RPBE on r2SCAN+rVV10 geometries run on short-circuited TiN(111)/ZrO2(001)/TiN(111) capacitor with a polar Pca2_1 film and Ti-terminated electrodes, 8 cation planes thick, rock-salt TiN strained to fit the film, abrupt single-domain model, polarization counted from cubic fluorite, with 1 O added for each outermost cation at its top interface, polarized away from the top interface (remark: not checked against measurements; includes any change in the interface's reconstruction) finished: formation energy of the O-rich interface from the stoichiometric one, referenced to O2 at 0 K without correction = -4.41 eV per O added